Calculated properties

RPBE on rescaled r2SCAN geometries run on Al3Zr (I4/mmm), D023 structure (remark: not checked against measurements) finished: bulk Sharvin conductance per unit area in the [1-10] direction at 300 K = 0.422 ×10¹⁵ S/m²
r2SCAN on rescaled PBEsol geometries run on Ni (Fm-3m, No. 225) (remark: not checked against measurements) finished: bulk Sharvin conductance per unit area in the [1-21] direction at 300 K = 1.68 ×10¹⁵ S/m²